HSE06 run on BaRh2Sn in R-3m finished: formation energy from the elements = -0.60 eV atom⁻¹